| compound | case | method | result |
|---|---|---|---|
| first transition state in the aqueous cleavage of the Si-Si bond of Si(NH2)3-SiH3 (a cluster model of silicon-rich nitride) by water | 3 further explicit waters, in pure water, associative path; at this point: Si-O forms and H transfer | ωB97M-V/SMD//B3LYP-D4 | Si-Si Wiberg bond order (bond to the leaving group) 0.93; intrinsic atomic orbital charge on the central Si 1.35 e; intrinsic atomic orbital charge on the leaving Si 0.35 e; Si-O Wiberg bond order (forming bond) 0.12 |
| the second intermediate in the aqueous cleavage of the Si-Si bond of SiF3-SiH2PH2 (a cluster model of phosphorus-doped silicon) by F⁻ | 3 further explicit waters, etchant at 1 mol/L, associative path; at this point: adduct | ωB97M-V/SMD//B3LYP-D4 | Si-Si Wiberg bond order (bond to the leaving group) 0.81; intrinsic atomic orbital charge on the central Si 1.70 e; intrinsic atomic orbital charge on the leaving Si 0.21 e; Si-O Wiberg bond order (new bond) 0.34 |
| the first transition state in the aqueous oxidation of the Si-Si bond of SiH(OSiH3)(SiH3)-SiH3 (a cluster model of silicon's native oxide) by H2O2 with HF | 3 further explicit waters, etchant at 1 mol/L, its parts already together, multistep oxidation; at this point: Si-O forms and 2 H transfers | ωB97M-V/SMD//B3LYP-D4 | Si-Si Wiberg bond order (bond to the leaving group) 0.96; intrinsic atomic orbital charge on the central Si 0.66 e; intrinsic atomic orbital charge on the leaving Si 0.34 e; Si-O Wiberg bond order (forming bond) 0.31 |
| first intermediate in the aqueous cleavage of the Si-Si bond of Si(OH)F-Si on an edge of a ten-atom cage cut from silicon and capped with H, as on a (100) face (a cluster model of silicon) by water (helped by H3PO4) | 3 further explicit waters, etchant at 1 mol/L, associative path; at this point: adduct | ωB97M-V/SMD//B3LYP-D4 | Si-Si Wiberg bond order (bond to the leaving group) 0.90; intrinsic atomic orbital charge on the central Si 1.16 e; intrinsic atomic orbital charge on the leaving Si -0.02 e |
| the first transition state in the aqueous cleavage of the Si-Si bond of Si(OH)F-Si on an edge of a ten-atom cage cut from silicon and capped with H, as on a (100) face (a cluster model of silicon) by OH⁻ with N(CH3)4⁺ | 3 further explicit waters, etchant at 1 mol/L, its parts already together, associative path; at this point: Si-O forms and 2 H transfers | ωB97M-V/SMD//B3LYP-D4 | Si-Si Wiberg bond order (bond to the leaving group) 0.90; intrinsic atomic orbital charge on the central Si 1.18 e; intrinsic atomic orbital charge on the leaving Si -0.01 e; Si-O Wiberg bond order (forming bond) 0.13 |
| first intermediate in the aqueous cleavage of the Si-Si bond of SiH(OSiH3)(SiH3)-SiH3 (a cluster model of silicon's native oxide) by OH⁻ with N(CH3)4⁺ | 3 further explicit waters, etchant at 1 mol/L, its parts already together, associative path; at this point: adduct | ωB97M-V/SMD//B3LYP-D4 | Si-Si Wiberg bond order (bond to the leaving group) 0.94; intrinsic atomic orbital charge on the central Si 0.71 e; intrinsic atomic orbital charge on the leaving Si 0.32 e |
| second transition state (TS2) of Si–Si bond oxidation by the HO$_2$⁻ anion in water, Si(SiH$_3$)(OH)$_2$–SiH$_3$ cluster model of Si | 6 further explicit waters, etchant at 1 mol/L, multistep oxidation; at this point: Si-O forms, Si-Si breaks, O-O breaks and H transfer | ωB97M-V/SMD//B3LYP-D4 | Si-Si Wiberg bond order (bond to the leaving group) 0.68; intrinsic atomic orbital charge on the central Si 1.25 e; intrinsic atomic orbital charge on the leaving Si 0.29 e |